DFT results

## shorted capacitor of tetragonal (P4mm) BaTiO₃ (001) on SrO-ended SrRuO₃(001) and under SrO-ended SrMoO₃(001), 17 cation planes thick, ending in TiO2, cubic perovskite SrRuO3 and cubic perovskite SrMoO3 strained to fit the film, abrupt single-domain model, polarized away from the top interface, reached by spontaneous reversal from the opposite polarity, at the interface that the polarization points toward
r²SCAN+rVV10 results
remark: not checked against measurements
number of contacts per unit area between film Ti and electrode Sr atoms: 25.4 per nm²
minimum d(Ti–Sr) across the interface (film Ti, electrode Sr): 3.41 Å
average Ti(film)–Sr(electrode) bond length: 3.41 Å
number of contacts per unit area between film Ba and electrode Sr atoms: 6.4 per nm²
minimum d(Ba–Sr) across the interface (film Ba, electrode Sr): 3.99 Å
average Ba(film)–Sr(electrode) bond length: 3.99 Å